DFT results

MoP in #187, vacancy-assisted Zr migration, at a Mo lattice site with a paired Mo vacancy, rich limits bounded by the pure elements or by spontaneously forming vacancies, no competing compounds included / PBEsol on r²SCAN geometries (remark: the same calculation in r2SCAN missed its lab check; a structure wasn't relaxed in its final electronic state; diffusion in real samples may be far faster) / Mo-rich activation energy for diffusion via equilibrium vacancies: 6.52 eV / P-rich activation energy for diffusion via equilibrium vacancies: 5.00 eV
amorphous In-Zn oxide (In:Zn = 1:3), O atom (neighbours Zn at 1.91 Å (which has 4 O), Zn at 1.94 Å (3 O), Zn at 2.00 Å (3 O), In at 2.16 Å (5 O); 2.59 Å from the defect) at an O vacancy holding one H (charge +1; as H on metal; the missing O was bonded to 1 In and 3 Zn; nearest metals Zn at 2.0 Å, Zn at 2.1 Å, In at 2.4 Å, Zn at 2.8 Å and Zn at 3.4 Å) / r²SCAN ΔSCF (remark: not checked against measurements; a learned potential made the glass; without the cell's charged background, about 0.2 eV higher per unit of positive charge) / O 1s chemical shift in binding energy, referenced to the average of all O sites in the defect-free film: 0.31 eV